formula; space group; case; functional; remark; result
Ge1 Pt1 Ta1; Pnma, #62; -; DFT-PBEsol; -; average volume per atom 15.7 Å³ per atom
Sr2ZnPAs; Cmc21; (110) surface, 4.1 Å film; optB88-vdW; -; valence band maximum below the vacuum level 3.39 eV
MnPdCu4; F-43m; -; DFT (LDA); -; "D(E) averaged from about 0.4 eV below to about 0.4 eV above E_F 0.507 states/eV per atom; spin polarization near E_F -20.19 %; largest atomic spin magnetic moment 3.697 μB"
Ag2 Au1; P-62m, #189; substitutional Li impurity at the Au site (site 1 of 2), on 1 of 9 sublattice sites; DFT-PBEsol; -; D(E) averaged from about 0.4 eV below to about 0.4 eV above E_F 0.276 states/eV per atom
Se4 Ti3(110) surface; C2/m, #12; 10.0-Å-thick slab; DFT (r2SCAN); -; "avg. NN distance r_NN 2.477 Å; height difference between the highest and lowest nuclei in the film 9.543 Å; shortest interatomic distance 2.395 Å"
F5 K2 Mn1; P4/mmm, #123; -; optB88-vdW+U+SOC; not the ground state; "largest atomic spin magnetic moment 3.829 μB; largest orbital moment magnitude on any atom 0.034 μB"
HfSnS3Se; Imm2; -; TASK; -; conduction-band effective mass 0.48 m0
In4 Ir1 Pt1 Sc2; Amm2, #38; neutral vacant In site (12-fold site), 24-atom supercell, elemental reference states; PET-MAD-S 1.6 (machine-learned potential); -; defect formation enthalpy ΔH_f 1.85 eV
Cs1 Te1 Tl1(11-20) surface; P3m1, #156; 9.9-Å-thick slab; hybrid DFT (HSE06); -; computed min. direct gap 2.091 eV
Ni4 Pt3; Immm, #71; -; WC; -; magnetization M 0.53 μB per atom
ilmenite CdSnO3; -; neutral native Cd interstitial, 40-atom supercell, elemental reference states; hybrid DFT (HSE06); doubtful: it includes the strain energy of another functional's geometry; defect formation enthalpy ΔH_f 3.90 eV
Al1 O4 W1(010) surface; P2_1/c, #14; 4.5-Å-thick slab; hybrid DFT (HSE06); doubtful: it includes the strain energy of another functional's geometry; surface energy per unit area 0.84 J m⁻²